| Crystal | Space group | Functional | Result |
|---|---|---|---|
| V9Ga2Sn | Pmmm | DFT-r2SCAN | mean Bader basin volume (V) 12.7 Å³; mean Bader basin volume (Ga) 17.8 Å³; mean Bader basin volume (Sn) 22.0 Å³ |
| LiAc2MnO6 | Fm-3m | r²SCAN+U | net moment 0.20 μB per atom |
| Sn2P2S6 | P21/c | DFT-HSE06 | theoretical band gap 2.43 eV |
| Y4CN | Imma | DFT-r2SCAN | reflectance (450 nm) 24 %; reflectance (550 nm) 42 %; reflectance (633 nm) 39 %; reflectance (650 nm) 39 % |
| TaNb2Te4S2 | P3m1 | r²SCAN+rVV10 | mean Bader basin volume (Ta) 13.8 Å³; mean Bader basin volume (Nb) 15.4 Å³; mean Bader basin volume (Te) 32.3 Å³; mean Bader basin volume (S) 27.1 Å³ |
| Y12Fe5C15 | P-62m | DFT-r2SCAN | mean Bader basin volume (Y) 14.9 Å³; mean Bader basin volume (Fe) 15.2 Å³; mean Bader basin volume (C) 15.0 Å³ |
| Fe2Co | Cmmm | DFT-r2SCAN | wavelength (dip in reflectance) 440 nm; reflectance (dip in reflectance) 51 % |
| LiSeBr4 | P-1 | r²SCAN+rVV10 shifted to the HSE06 gap | refractive index at 589 nm (at 3° from a) 0.39; refractive index at 589 nm (at 27° from c) 2.90; refractive index at 589 nm (at 16° from b) 3.08 |
| ScZn2Ge | P4/mmm | DFT-r2SCAN | interband ε2 (3 eV) 13; interband ε2 (5 eV) 9.8 |
| Cs3KCu2Cl6 | P-3m1 | r²SCAN+rVV10 | mean electron mass 0.58 electron masses |
| Bi3SbO7 | P-1 | r²SCAN shifted to the HSE06 gap | refractive index at 589 nm (at 23° from a) 2.29; refractive index at 589 nm (at 42° from b) 2.34; refractive index at 589 nm (at 4° from c) 2.38 |
| Zr2Cr4Co3C3 | C2/c | DFT-r2SCAN | states at the Fermi level 0.60 per eV per atom |
| LiBeAs | P4/nmm | r²SCAN shifted to the HSE06 gap | refractive index at long wavelengths 2.90; electronic permittivity 8.43; refractive index at 589 nm 3.16; birefringence at long wavelengths 0.130; birefringence at 589 nm 0.163; onset of direct absorption at 1 per μm 2.78 eV |
| BaNbSbO6 | P-31c | DFT-r2SCAN | bulk modulus 92 GPa |
| ScCoAs | Pnma | DFT-r2SCAN | mean Bader basin volume (Sc) 10.7 Å³; mean Bader basin volume (Co) 13.8 Å³; mean Bader basin volume (As) 20.7 Å³ |
| Cs2SrNb6Cl18 | R-3 | r²SCAN+rVV10 | volume 25.1 Å³ per atom |